First-principles data

gaseous GeCl3(OSiMe3), name: trichloro(trimethylsiloxy)germane
functional: binary-encounter-Bethe (BEB) theory on Hartree-Fock orbitals with an ωB97M-V threshold
remark: not checked against measurements
total EI cross section (100 eV): 23.3 Å²
total EI cross section (200 eV): 18.3 Å²
total EI cross section (500 eV): 10.7 Å²
total EI cross section (1000 eV): 6.42 Å²

gaseous Si(nBu)Cl3, name: butyltrichlorosilane
functional: binary-encounter-Bethe (BEB) theory on Hartree-Fock orbitals with an ωB97M-V threshold
remark: not checked against measurements
total EI cross section (100 eV): 20.9 Å²
total EI cross section (200 eV): 16.4 Å²
total EI cross section (500 eV): 9.51 Å²
total EI cross section (1000 eV): 5.72 Å²

gaseous TeO2Br2, name: dibromodioxotellurium
functional: binary-encounter-Bethe (BEB) theory on Hartree-Fock orbitals with an ωB97M-V threshold
remark: not checked against measurements
total EI cross section (100 eV): 12.5 Å²
total EI cross section (200 eV): 9.98 Å²
total EI cross section (500 eV): 5.89 Å²
total EI cross section (1000 eV): 3.57 Å²

gaseous AsH2Cl, name: chloroarsine
functional: binary-encounter-Bethe (BEB) theory on Hartree-Fock orbitals with an ωB97M-V threshold
remark: not checked against measurements
total EI cross section (100 eV): 7.31 Å²
total EI cross section (200 eV): 5.48 Å²
total EI cross section (500 eV): 3.07 Å²
total EI cross section (1000 eV): 1.82 Å²

gaseous ZrBr4, name: zirconium tetrabromide
functional: binary-encounter-Bethe (BEB) theory on Hartree-Fock orbitals with an ωB97M-V threshold
remark: not checked against measurements; Hartree-Fock's electronic state may differ from DFT's
total EI cross section (100 eV): 17.7 Å²
total EI cross section (200 eV): 13.4 Å²
total EI cross section (500 eV): 7.56 Å²
total EI cross section (1000 eV): 4.51 Å²

gaseous PbF2, name: lead difluoride
functional: binary-encounter-Bethe (BEB) theory on Hartree-Fock orbitals with an ωB97M-V threshold
remark: not checked against measurements; too low, as an outer core shell is left out
total EI cross section (100 eV): 5.27 Å²
total EI cross section (200 eV): 4.58 Å²
total EI cross section (500 eV): 2.91 Å²
total EI cross section (1000 eV): 1.82 Å²

gaseous AlH3(CO), name: carbonyltrihydridoaluminium
functional: binary-encounter-Bethe (BEB) theory on Hartree-Fock orbitals with an ωB97M-V threshold
remark: not checked against measurements
total EI cross section (100 eV): 6.66 Å²
total EI cross section (200 eV): 5.13 Å²
total EI cross section (500 eV): 2.97 Å²
total EI cross section (1000 eV): 1.79 Å²

gaseous GaCl2(OSiH3), name: dichloro(siloxo)gallium
functional: binary-encounter-Bethe (BEB) theory on Hartree-Fock orbitals with an ωB97M-V threshold
remark: not checked against measurements
total EI cross section (100 eV): 13.2 Å²
total EI cross section (200 eV): 10.6 Å²
total EI cross section (500 eV): 6.40 Å²
total EI cross section (1000 eV): 3.95 Å²

gaseous BH2(vinyl), name: vinylborane
functional: binary-encounter-Bethe (BEB) theory on Hartree-Fock orbitals with an ωB97M-V threshold
remark: not checked against measurements
total EI cross section (100 eV): 7.02 Å²
total EI cross section (200 eV): 5.48 Å²
total EI cross section (500 eV): 3.18 Å²
total EI cross section (1000 eV): 1.92 Å²

gaseous MgCl(NCO), name: chloro(isocyanato)magnesium
functional: binary-encounter-Bethe (BEB) theory on Hartree-Fock orbitals with an ωB97M-V threshold
remark: not checked against measurements
total EI cross section (100 eV): 9.48 Å²
total EI cross section (200 eV): 7.59 Å²
total EI cross section (500 eV): 4.49 Å²
total EI cross section (1000 eV): 2.73 Å²

gaseous SiH2Me2, name: dimethylsilane
functional: binary-encounter-Bethe (BEB) theory on Hartree-Fock orbitals with an ωB97M-V threshold
remark: not checked against measurements
total EI cross section (100 eV): 9.38 Å²
total EI cross section (200 eV): 7.22 Å²
total EI cross section (500 eV): 4.12 Å²
total EI cross section (1000 eV): 2.47 Å²

gaseous AlCl3(thf), name: trichloro(tetrahydrofuran)aluminium
functional: binary-encounter-Bethe (BEB) theory on Hartree-Fock orbitals with an ωB97M-V threshold
remark: not checked against measurements
total EI cross section (100 eV): 21.4 Å²
total EI cross section (200 eV): 16.9 Å²
total EI cross section (500 eV): 9.89 Å²
total EI cross section (1000 eV): 5.98 Å²

gaseous SiH3(OiPr), name: isopropoxysilane
functional: binary-encounter-Bethe (BEB) theory on Hartree-Fock orbitals with an ωB97M-V threshold
remark: not checked against measurements
total EI cross section (100 eV): 12.8 Å²
total EI cross section (200 eV): 10.3 Å²
total EI cross section (500 eV): 6.02 Å²
total EI cross section (1000 eV): 3.65 Å²

gaseous PH2(OMe), name: methoxyphosphine
functional: binary-encounter-Bethe (BEB) theory on Hartree-Fock orbitals with an ωB97M-V threshold
remark: not checked against measurements
total EI cross section (100 eV): 7.94 Å²
total EI cross section (200 eV): 6.32 Å²
total EI cross section (500 eV): 3.72 Å²
total EI cross section (1000 eV): 2.25 Å²

gaseous GaBr3(thf), name: tribromo(tetrahydrofuran)gallium
functional: binary-encounter-Bethe (BEB) theory on Hartree-Fock orbitals with an ωB97M-V threshold
remark: not checked against measurements
total EI cross section (100 eV): 23.7 Å²
total EI cross section (200 eV): 18.7 Å²
total EI cross section (500 eV): 11.0 Å²
total EI cross section (1000 eV): 6.74 Å²

gaseous RuOCl4, name: tetrachlorooxoruthenium
functional: binary-encounter-Bethe (BEB) theory on Hartree-Fock orbitals with an ωB97M-V threshold
remark: not checked against measurements; Hartree-Fock's electronic state may differ from DFT's
total EI cross section (100 eV): 16.2 Å²
total EI cross section (200 eV): 13.1 Å²
total EI cross section (500 eV): 7.76 Å²
total EI cross section (1000 eV): 4.73 Å²

gaseous MoCl5(SH), name: pentachloro(sulfanyl)molybdenum
functional: binary-encounter-Bethe (BEB) theory on Hartree-Fock orbitals with an ωB97M-V threshold
remark: not checked against measurements; Hartree-Fock's electronic state may differ from DFT's
total EI cross section (100 eV): 21.5 Å²
total EI cross section (200 eV): 16.8 Å²
total EI cross section (500 eV): 9.73 Å²
total EI cross section (1000 eV): 5.86 Å²

gaseous CrO2H(OiPr), name: hydrido(isopropoxo)dioxochromium
functional: binary-encounter-Bethe (BEB) theory on Hartree-Fock orbitals with an ωB97M-V threshold
remark: not checked against measurements; its ionization threshold is unsure; Hartree-Fock's electronic state may differ from DFT's
total EI cross section (100 eV): 14.4 Å²
total EI cross section (200 eV): 12.3 Å²
total EI cross section (500 eV): 7.62 Å²
total EI cross section (1000 eV): 4.73 Å²

gaseous SiEtCl3, name: trichloro(ethyl)silane
functional: binary-encounter-Bethe (BEB) theory on Hartree-Fock orbitals with an ωB97M-V threshold
remark: not checked against measurements
total EI cross section (100 eV): 16.1 Å²
total EI cross section (200 eV): 12.6 Å²
total EI cross section (500 eV): 7.25 Å²
total EI cross section (1000 eV): 4.36 Å²

gaseous butyrolactone, name: γ-butyrolactone
functional: binary-encounter-Bethe (BEB) theory on Hartree-Fock orbitals with an ωB97M-V threshold
remark: not checked against measurements
total EI cross section (100 eV): 10.9 Å²
total EI cross section (200 eV): 9.12 Å²
total EI cross section (500 eV): 5.58 Å²
total EI cross section (1000 eV): 3.44 Å²

gaseous W(vinyl)Cl5, name: pentachloro(vinyl)tungsten
functional: binary-encounter-Bethe (BEB) theory on Hartree-Fock orbitals with an ωB97M-V threshold
remark: not checked against measurements; Hartree-Fock's electronic state may differ from DFT's
total EI cross section (100 eV): 22.6 Å²
total EI cross section (200 eV): 17.7 Å²
total EI cross section (500 eV): 10.3 Å²
total EI cross section (1000 eV): 6.22 Å²

gaseous GeHMe3, name: trimethylgermane
functional: binary-encounter-Bethe (BEB) theory on Hartree-Fock orbitals with an ωB97M-V threshold
remark: not checked against measurements
total EI cross section (100 eV): 12.3 Å²
total EI cross section (200 eV): 9.50 Å²
total EI cross section (500 eV): 5.43 Å²
total EI cross section (1000 eV): 3.26 Å²

gaseous CuCl(PF3), name: chloro(trifluorophosphine)copper
functional: binary-encounter-Bethe (BEB) theory on Hartree-Fock orbitals with an ωB97M-V threshold
remark: not checked against measurements; Hartree-Fock's electronic state may differ from DFT's
total EI cross section (100 eV): 10.8 Å²
total EI cross section (200 eV): 9.68 Å²
total EI cross section (500 eV): 6.44 Å²
total EI cross section (1000 eV): 4.14 Å²

gaseous GeCl3I, name: trichloroiodogermane
functional: binary-encounter-Bethe (BEB) theory on Hartree-Fock orbitals with an ωB97M-V threshold
remark: not checked against measurements
total EI cross section (100 eV): 15.6 Å²
total EI cross section (200 eV): 11.8 Å²
total EI cross section (500 eV): 6.64 Å²
total EI cross section (1000 eV): 3.96 Å²